Sc$_4$HfN$_5$(010) [Immm] (4.5 Å film) was studied in r2SCAN, where its theoretical E$_g$ equals 0.00 eV.

Within HSE06, the Sb$_{Si}$ defect in Hf$_3$IrAl$_3$Si$_2$ [P31m] (1 in 6) is found to have a N(E) within ~0.4 eV of E$_F$ of 0.502 states/eV per atom.

Within PET-OMat-S+D3(BJ) (machine-learned potential), Na$_2$PtI$_6$ [R$\bar{3}$] is found to have an arithmetic mean of the Voigt and Reuss shear moduli of 8.59 GPa, a Hill-averaged Young's modulus of 22.15 GPa, an elastic stiffness constant C$_{11}$ of 31.91 GPa, an elastic stiffness constant C$_{12}$ of 13.25 GPa, an elastic stiffness constant C$_{13}$ of 11.82 GPa and an elastic stiffness constant C$_{33}$ of 22.81 GPa.

Within EV93, rhombohedral AuBa2N [R-3m, No. 166] (remark: doubtful) is found to have a m$_h$* (harmonic average over directions) of 0.570 m0.